{"compound": "a bilayer of PtSSe (Se-Pt-S from the bottom) on H-MoTe2 midway between AbA BcA and AbA CaB stacking", "system": "sites lettered from the bottom, anions in capitals, strained to a common lattice", "method": "LDA", "remark": "not checked against measurements", "total energy relative to the AbA BcA stacking configuration [meV per unit cell]": 29.04, "interlayer separation measured between the facing planes of atoms [Å]": 3.245, "electrostatic potential step Δφ across the slab (vacuum above minus below) [mV]": -833.3}